First-principles data

[r2SCAN+rVV10] TaS2 (R-3m), Mn substituting for Ta, 1 in 8: substitution energy E_sub = 1.1 eV
[mBEEF] La6AuGa (C2/m), Zn substituting for Au, 1 in 4 (remark: doubtful: it includes the strain energy of another functional's geometry): substitution energy E_sub = 1.1 eV